compound; symmetry; functional; calculated direct gap E_g^dir [eV]
MoCrK₂O₂F₄; C2/m; DFT (PBE); 0.53